Calculated properties

Compound & Space group & Theory & Calculated bandgap energy [eV] \\
\hline
TiRh4Zn2Al & P4/mmm, No. 123 & DFT-PBEsol & 0.00 \\